Compound; Space group; Case; Method; Remark; Result
MoSi2; I4/mmm; oxygen in an interstitial position (O_i), energetically preferred site, O with 2 Si and 2 Mo neighbors; r2SCAN; -; "q_Bader(O) -1.64 e; V_Bader(O) 8.8 Å³"
Si–O bond cleavage in SiF3-OSi(OH)3 (a cluster model of SiO2) by H3PO4 in aqueous solution; -; 6 additional explicit waters, etchant concentration 1 mol/L, associative mechanism, alternative to the lowest-energy path located; LC-ωPBE-D3(BJ)/SMD//B3LYP-D4; this method missed its lab check; Gibbs free energy of activation ΔG‡ at 25 °C for the greatest climb from the reactants or any previously reached minimum 46.8 kJ mol⁻¹